Simulation summary

Cr on Hf's site in monoclinic HfO2 (space group P21/c) was studied in DD-RSH-CAM (remark: this method missed its lab check), where its most positive stable charge state equals 1 e and its lowest thermodynamically stable charge state equals -2 e.
Within r2SCAN with HSE06 band edges, a S dopant on an O site (S_O) in ZnInGaO4 (zinc indium gallium oxide) (space group R3m) (Wyckoff 3a site, coordinated by 1 Ga and 3 Zn, mean neighbour distance 1.98 Å) (remark: a further charge may be stable) is found to have a most positive stable charge state of 6 e and a lowest thermodynamically stable charge state of 0.00 e.